DFT results

compound & space group & system & theory & result \\
\hline
NbAuAl2 & P4/mmm & -1% biaxial strain in the (100) plane & PBEsol+DMFT & largest long-lived d-shell local moment in the paramagnetic state 0.102 μ_B; largest equal-time local magnetic moment of any d shell 1.727 μ_B; quasi-particle mass in units of the bare band mass 1.097 \\
La2CrCoO6 & R-3 & - & PBEsol+DMFT & largest long-lived d-shell local moment in the paramagnetic state 3.725 μ_B; largest equal-time local magnetic moment of any d shell 3.761 μ_B \\
Rb2VF4 & I4/mmm & -1% biaxial strain in the (001) plane & PBEsol+DMFT & largest long-lived d-shell local moment in the paramagnetic state 2.981 μ_B; largest equal-time local magnetic moment of any d shell 3.011 μ_B \\
Mn3Ni & Pm-3m & - & PBEsol+DMFT & largest long-lived d-shell local moment in the paramagnetic state 0.763 μ_B; largest equal-time local magnetic moment of any d shell 2.168 μ_B; quasi-particle mass in units of the bare band mass 1.948 \\